r2SCAN meta-GGA predicts that a (100)-oriented film of F3 H1 Mg1 Rb2 (about 10 Å thick ({100} on the underlying tetragonal axes), with Tl for the outermost Rb) has an electron affinity of 2.55 eV. WC predicts that a (110) film of SrSiAs2 (about 10 Å thick (on the ordered crystal's own axes), with Bi for the outermost As) has an electron affinity of 3.25 eV. PBE0@PBE gives a 2D form of Sb4 Se3 Te3 (remark: doubtful) an electron affinity of 4.21 eV. HISS predicts that the (10-10) surface of ScAl5N6 [P31m] (9.6 Å film) has an electron affinity of 2.25 eV.